Compound, System, Theory, Remark, Result
gas-phase ligand exchange Rh(Me-amd)(CO)2 + Si2H6 → RhH(CO)2 + CH3NC(CH3)N(CH3)SiH2SiH3, "Me-amd: N,N'-dimethylacetamidinate", ωB97X-D3(BJ), -, Rh-N distance (reacting bond in the first reactant) 2.07 Å; Rh-N Mayer bond order (reacting bond in the first reactant) 0.93; Hirshfeld charge on the Rh in the first reactant 0.22 e; Si-H distance (reacting bond in the second reactant) 1.49 Å; Si-H Mayer bond order (reacting bond in the second reactant) 0.95; Hirshfeld charge on the Si at the reaction site in the second reactant 0.2 e
metathesis reaction RhCl3(g) + SiH3N(CH3)2(g) → Rh(N(CH3)2)Cl2(g) + SiH3Cl(g), -, ωB97X-D3(BJ), a ground state's spin is unsure, Rh-N distance (new bond in the first product) 1.86 Å; Rh-N Mayer bond order (new bond in the first product) 1.03; Hirshfeld charge on the Rh in the first product 0.41 e